Zr3GaN (space group Cmcm), (001) surface | DFT (r2SCAN) | surface energy: 2.07 J/m²